Computed values

N-covered Cu(110) at a coverage of 1.4 N atoms/nm², starting from the clean surface, removal of one surface atom as Cu(g), A = 0.72 nm² per surface cell | rev-vdW-DF2//r2SCAN+rVV10 (remark: not checked against measurements; an upper bound) | E$_{removal}$ (easiest site found, any ligands from the surface) 4.00 eV
TiN (Fm-3m), Ta on Ti's site | r²SCAN | Bader charge on Ta 2.18 e | magnetic moment on the Ta atom 0.0 Bohr magnetons | defect relaxation volume 2.7 Å^3 | nearest Ta–N separation 2.14 Å
clean Si(001)-2×1, reaction 2 Bi (top layer) → Bi2(g) + a dimer vacancy (desorption of a group V dimer) at the two atoms of one dimer (bare Bi and bare Bi), 2.36 nm² cell | r2SCAN+rVV10 (remark: its electronic state is in doubt) | ΔE$_{ZPE}$ of the reaction, with the products at infinite separation -0.09 eV
Ru(CH2CHCH2)2(cod) adsorbed on Ru(0001), cod: 1,5-cyclooctadiene | RPBE//rev-vdW-DF2 (remark: the same calculation in rev-vdW-DF2 missed its lab check) | energy of adsorption (negative = exothermic) 0.48 eV | ΔE$_f$ (vs. Ru(s), CH$_4$(g), H$_2$(g)) 17.60 eV
breakdown of RhH(PF$_3$)$_4$ already adsorbed on rhodium (111) into RhH(PF$_3$)$_3$* and PF$_3$* | harmonic transition-state theory on RPBE//rev-vdW-DF2 (remark: an adsorbed state has a lower form, perhaps behind a barrier; no saddle was found on the path; the reactant is unbound in this method, so this means little) | lg(k$_{fwd}$/s⁻¹) at 200 °C 13.0 | lg(k$_{fwd}$/s⁻¹) at 300 °C 13.1 | lg(k$_{fwd}$/s⁻¹) at 400 °C 13.1
HCl adsorbed on Si-terminated C54-TiSi2(111) precovered with 10.3 Cl per nm², 1.36 nm² cell | rev-vdW-DF2 (remark: this method missed its lab check on clean surfaces; the surface itself rearranges; the layer rearranges into a lower form than its reference; an adsorbed state may be short-lived; the layer has a lower arrangement that the search missed; may include a further rebuilding of the surface) | energy of adsorption (negative = exothermic) -0.21 eV | coverage-induced change in adsorption energy from the clean surface (positive if weaker) 0.01 eV
a-Ta$_2$O$_5$ with OH coverage of 4.7 nm⁻², adsorbed product of the step O-HfCl3* + H2O → O-HfCl2(OH)* + HCl (earlier: HfCl4 binds at O-H and loses Cl as HCl), surface coverage 0.79 nm⁻² | r2SCAN on r2SCAN+rVV10 geometries (remark: one small patch, and a learned potential made the glass; the surface is metastable, as it has a lower form; the product may have lower forms) | change in vacuum level on adsorption (after minus before) 1.10 eV
dissociation of adsorbed MoO(NH)Cl into adsorbed MoONCl and H on Mo/N-terminated β-Mo$_2$N(001) | harmonic transition-state theory on optB88-vdW//rev-vdW-DF2 (remark: the same calculation in rev-vdW-DF2 missed its lab check on barriers) | lg(k$_{fwd}$/s⁻¹) at 200 °C 3.9 | lg(k$_{fwd}$/s⁻¹) at 300 °C 5.5 | lg(k$_{fwd}$/s⁻¹) at 400 °C 6.7 | log10 of the reverse rate constant in s⁻¹ at 300 °C, per site at unit coverages 2.1
clean amorphous HfO$_2$ surface, etch step *OH + *OH → *O + H2O(g) (H2O forming from OH and a neighbouring OH; once the site has reacted with 2 HBr), A = 1.19 nm² per surface cell | r2SCAN+rVV10 (remark: one patch of a glass that a learned potential made) | interatomic O-H distance in the activated complex (bond made by the reaction) 1.23 Å | oxygen-hydrogen distance in the transition-state geometry, for the bond that breaks 1.24 Å | O-Hf interatomic distance at the saddle point, shorter of two bonds the reaction breaks 2.16 Å | r‡(O-Hf), longer of two cleaved bonds 3.16 Å | lower bound on the magnitude of the transition-state imaginary frequency 1089 cm⁻¹
clean Si(001)-2×1 with a single Sb atom at the nearest non-bonded equivalent surface site, reaction SiH4(g) → SiH3* + H* (dissociative adsorption) at the two atoms of one dimer (bare Si and bare Si), lateral cell area of 2.36 nm² | r2SCAN+rVV10 | TS distance between the two Si atoms that become bonded 2.82 Å | R(H-Si) in the transition-state geometry, new bond 1.61 Å | transition-state interatomic distance of the Si–H bond broken in the reaction 1.71 Å | lower bound on the TS imaginary frequency 177 cm⁻¹
Re (#194), substitutional Pb solute on the Re site at the (0001) deformation fault (I2) | r²SCAN | Bader charge of Pb at the site nearest the fault plane 0.12 e | nearest-neighbour distance of Pb at the site closest to the fault plane 2.872 Å | QTAIM charge of Pb at a site remote from the fault 0.04 e | Pb nearest-neighbour distance far from the fault plane 2.828 Å | relaxation volume Ω$_{rel}$ in the bulk-like region distant from the fault 6.5 Å^3
2×1-reconstructed Si(001), otherwise H-terminated, reaction GeH3* + H* → GeH2* + H2(g) (elimination from an adsorbed fragment; the group's H leaves with the other site's H) at neighbouring atoms of two dimers in one row (Si-GeH3 and Si-H), lateral cell area of 2.36 nm² | r2SCAN+rVV10 | TS distance between the two H atoms that become bonded 0.86 Å | transition-state interatomic distance of the Ge–H bond broken in the reaction 2.36 Å | transition-state interatomic distance of the Si–H bond broken in the reaction 1.82 Å | lower bound on the TS imaginary frequency 839 cm⁻¹
amorphous-phase Ga$_2$O$_3$, Ga atom (bonded to 4 O; 3.03 Å from the defect) at interstitial H (charge -1; as H on metal; nearest metals Ga at 1.5 Å, Ga at 3.0 Å, Ga at 3.1 Å, Ga at 3.1 Å and Ga at 3.2 Å) | LAK on r2SCAN geometries (remark: such values missed their lab check; a learned potential made the glass; usually not the lowest form at this charge) | nuclear quadrupole coupling constant C_Q of ⁷¹Ga -25.9 MHz
amorphous Al2O3 with 7.2 OH per nm², Mo(CO)6 adsorbed on a full inhibitor layer of acetic acid (bound by AcOH + OH* → C2H3O2* + H2O; 5.4 per nm²), 1.11 nm² cell | transition-state theory on ωB97M-V//r2SCAN+rVV10 (remark: not checked against measurements; one patch of a glass that a learned potential made; the reference layer relaxed to a lower form; the slab has a lower form; with estimated vibrations) | k$_B$ T² d ln k$_{des}$/dT for molecular desorption at 250 °C 0.52 eV | log10 k$_{des}$ (k$_{des}$ in s⁻¹) for desorption of the intact molecule at 150 °C 10.2 | log10 k$_{des}$ (k$_{des}$ in s⁻¹) for desorption of the intact molecule at 250 °C 11.4 | log10 k$_{des}$ (k$_{des}$ in s⁻¹) for desorption of the intact molecule at 350 °C 12.2
P in place of one Si atom 4.5 Å below the Mo/Si-terminated tetragonal MoSi2(110) surface | r2SCAN+rVV10 on rescaled rev-vdW-DF2 geometries (remark: the same calculation in rev-vdW-DF2 missed its lab check on pure metals) | substitution energy E$_{sub}$ with PH$_3$ gas minus 3/2 H$_2$ as the P reservoir and solid Si as the Si reservoir 0.03 eV
Ta(CH$_3$O)$_3$(NH)* isomerization to Ta(CH$_3$OH)(CH$_3$O)$_2$N* on ε-TaN(10$\bar{1}$1) (N termination) | r2SCAN+rVV10//rev-vdW-DF2 (remark: the same calculation in rev-vdW-DF2 missed its lab check) | E$_{TS}$ − E$_{IS}$, with the adsorbed reactant as initial state 1.29 eV